We ran r2SCAN + transition-state theory on interstitial hydrogen in amorphous indium gallium oxide (In:Ga = 1:5) (model 7 (180 atoms/cell)) (remark: a learned potential made the glass; the activation energy is too high, to judge by measurements) and found that its base-10 logarithm of the defect diffusivity in cm²/s at 100 °C, Fermi energy at the conduction band edge, with trapping at charge -1 is -17.5, its base-10 logarithm of the defect diffusivity in cm²/s at 200 °C, Fermi energy at the conduction band edge, with trapping at charge -1 is -14.1, its base-10 logarithm of the defect diffusivity in cm²/s at 300 °C, Fermi energy at the conduction band edge, with trapping at charge -1 is -11.9 and its base-10 logarithm of the defect diffusivity in cm²/s at 400 °C, Fermi energy at the conduction band edge, with trapping at charge -1 is -10.4. We ran HISS + transition-state theory with r2SCAN prefactors on an O vacancy in amorphous InGaZnO4 of low density (5.53 g/cm³) (mean over samples) (remark: a learned potential made the glass; not checked against measurements) and found that its log10 of the defect diffusion coefficient in cm²/s for charge state +2 at 100 °C is -22.7, its log10 of the defect diffusion coefficient in cm²/s for charge state +2 at 200 °C is -18.1, its log10 of the defect diffusion coefficient in cm²/s for charge state +2 at 300 °C is -15.1 and its log10 of the defect diffusion coefficient in cm²/s for charge state +2 at 400 °C is -13.0. We ran HSE06 (relaxed in HSE06) + transition-state theory with r2SCAN prefactors on H_i in a-In-Ga-Zn-O (In:Ga:Zn = 1:1:2) (model 1 (162 atoms/cell)) (remark: a learned potential made the glass; the activation energy is too high, to judge by measurements) and found that its log10 of the defect diffusion coefficient in cm²/s for charge state +1 at 100 °C is -17.9, its log10 of the defect diffusion coefficient in cm²/s for charge state +1 at 200 °C is -14.4, its log10 of the defect diffusion coefficient in cm²/s for charge state +1 at 300 °C is -12.2 and its log10 of the defect diffusion coefficient in cm²/s for charge state +1 at 400 °C is -10.7. When interstitial hydrogen in amorphous Ga₂O₃ (model 2 (180 atoms/cell)) is calculated with HSE06 (relaxed in HSE06) + transition-state theory with r2SCAN prefactors (remark: a learned potential made the glass; the activation energy is too high, to judge by measurements), the base-10 logarithm of the defect diffusivity in cm²/s at 100 °C, Fermi energy at the conduction band edge, with trapping at charge -1 is -23.0, the base-10 logarithm of the defect diffusivity in cm²/s at 200 °C, Fermi energy at the conduction band edge, with trapping at charge -1 is -18.4, the base-10 logarithm of the defect diffusivity in cm²/s at 300 °C, Fermi energy at the conduction band edge, with trapping at charge -1 is -15.3 and the base-10 logarithm of the defect diffusivity in cm²/s at 400 °C, Fermi energy at the conduction band edge, with trapping at charge -1 is -13.2.